Simulation summary

NiSi(0 0 1) surface (Pmmn, No. 59), 4.7 Å film / DFT (PBEsol) / work function: 4.4 eV [measured: NiSi (Pnma): work function 4.84 eV]
hcp Ru(10-10) surface, 9.4 Å film / DFT (PBE) / work function: 4.7 eV [measured: work function 4.6 eV (single crystal, (10-10) face, recommended from several methods)]
Al4CoLa(0 0 1) surface (Pmma, No. 51), 13.8 Å film / DFT (LDA) / work function: 3.4 eV
fluorite-type PtSn2(1 1 1) surface, 7.4 Å film / DFT (PBEsol) / work function: 4.3 eV
ordered Hf0.5Zr0.5(11-20) surface (P-6m2, No. 187), 7.9 Å film / DFT (PBEsol) / work function: 3.2 eV
AlN2P, Al-site Ge in a sheet, 12.5% Ge / DFT (PBE) (remark: doubtful) / work function: 4.0 eV
BiSSbTe2, neutral antisite Sb on the Te sublattice (next to 1 Bi and 2 Sb) in a sheet, 20-atom cell / DFT (PBEsol) / work function: 5.3 eV
FeS4Ti2(0 0 1) surface (C2/m, No. 12), 15.2 Å film / DFT (PBEsol) (remark: doubtful) / work function: 5.0 eV